At the SevenNet-0 (machine-learned potential) level, CaGdSeS in P4mm (remark: not the ground state) shows a C44 of 18.18 GPa, a Poisson's ratio ν_H in the Hill approximation of 0.299, a polycrystalline longitudinal elastic wave velocity v_l of 4.317 km/s, a transverse acoustic velocity v_T in polycrystalline form of 2.310 km/s and a θ_D from the mean sound velocity of 266.3 K.

According to HSE06, monoclinic ordered MnP₀.₂₅As₀.₇₅ in Pm, no. 6 (ε_[001] = +1.2%, uniaxial) has a DOS near E_F (about ±0.2 eV) of 0.398 states/eV per atom, a degree of spin polarisation around E_F of -20.69 % and a highest spin moment of any atom of 3.233 μB.

According to r2SCAN+D3(BJ), monoclinic C₆Cl₂N₄S₂ in P2₁/c, no. 14 (remark: doubtful) has an electron effective mass m* of 1.88 mₑ.

At the GW (G₀W₀@r2SCAN) level, tetragonal carbon dioxide in P4₂/mnm, no. 136 (under 4 GPa) shows a theoretical smallest valence-to-conduction band gap at the same k-point of 11.35 eV.

At the WC level, cubic LiGaC₄N₄ in P4̄3m, no. 215 shows a lowest zone-center optical phonon frequency (negative if imaginary) of 56.02 cm^-1.

According to PET-MAD-S 1.6 (machine-learned potential), orthorhombic Cu₂GeSSe₂ in Cmc2₁, no. 36 (shear strain of +3.38% between the [100] and [010] directions) has a strain-induced change in total energy of 2.025 meV atom⁻¹ and a shear component of the stress tensor of 0.946 GPa.

At the r2SCAN+D3(BJ) level, monoclinic ordered ScIn₂Te₁.₅S₂.₅ in Pm, no. 6 (shear strain of +2.25% between the [100] and [010] directions) shows a DOS near E_F (about ±0.4 eV) of 0.309 states/eV per atom, a strain-induced change in total energy of 0.894 meV atom⁻¹ and a shear component of the stress tensor of 0.459 GPa.

At the r2SCAN+SOC level, monoclinic MgCd₂Sc₆Al₃ in C2/m, no. 12 (lattice parameters set to MgCd₂Sc₆In₃ values) shows a DOS near E_F (about ±0.4 eV) of 0.684 states/eV per atom.

At the PBEsol+DMFT level, Cu3Au-type Ni₃In (shear strain of +3.6% between the [110] and [001] directions) shows a largest screened d-shell local moment in the paramagnetic phase of 0.200 μB, an instantaneous d-shell moment (maximum over sites) of 1.000 μB and a mass enhancement factor of 1.891.

According to rMS-RPBEl, monoclinic ordered Hf₀.₂₅Ti₀.₇₅Al₂ in Cm, no. 8 (remark: doubtful: it includes the strain energy of another functional's geometry) has a formation energy per atom of -0.42 eV/atom.

At the r2SCAN+rVV10 level, cubic Nb₆InSn in Pm3̄, no. 200 shows a theoretical bandgap of 0.00 eV.

According to r2SCAN, orthorhombic WCrNi₆ in Pmm2, no. 25 (ε_[010] = +2%, uniaxial) has a net spin moment of 0.00 μ_B/atom.